DFT results

We ran PBEsol on TiP4 (C2/c, no. 15) and found that its average volume per atom is 16.6 Å³/atom. When Zn2Au5 (C2/c, no. 15) is calculated with r2SCAN, the average volume per atom is 16.6 Å³/atom.